DFT results

Cu2HgS3SeSn in Cm, monoclinic was studied in DFT-r2SCAN, where its ΔE_mix vs. I-42m Cu2HgSnSe4 and I-42m Cu2HgSnS4 equals 2.577 meV atom⁻¹.

A silver-for-mercury substitution (Ag_Hg) (site 1 of 2) in BCuHg2S4 in I-4, tetragonal (1 out of 8) was studied in DFT-HSE06 (remark: doubtful: it includes the strain energy of another functional's geometry), where its substitution energy equals 0.76 eV.

Within r2SCAN+rVV10, a gallium-for-tantalum substitution (Ga_Ta) (site 2 of 2) in 4Hb-Se2Ta in P6_3/mmc, hexagonal (1 out of 12) is found to have an average DOS within approximately ±0.4 eV of the Fermi level of 0.511 states/eV per atom.

Within r2SCAN+D3(BJ), AuCuF5 in C2/c, monoclinic is found to have a maximum local spin moment of 0.771 μB.

Within BEEF-vdW, a (101) slab of Al5CuRu4 in P4/mmm, tetragonal (11.8-Å-thick slab) is found to have an average DOS within approximately ±0.2 eV of the Fermi level of 0.660 states/eV per atom.

Within DFT-PBEsol, C4MoW3 in P-6m2, hexagonal is found to have a formation energy from the elements of -0.24 eV atom⁻¹.

A nitrogen-for-sulfur substitution (N_S) (site 1 of 8) in Hf2NbS8Zr in P3m1, trigonal (1 out of 24) was studied in HSE12s, where its average DOS within approximately ±0.4 eV of the Fermi level equals 0.255 states/eV per atom.

A (100) slab of HfNbPd in P4/nmm, tetragonal (8.5-Å-thick slab) was studied in r2SCAN+D3(BJ)-ATM+SOC, where its average DOS within approximately ±0.2 eV of the Fermi level equals 0.776 states/eV per atom.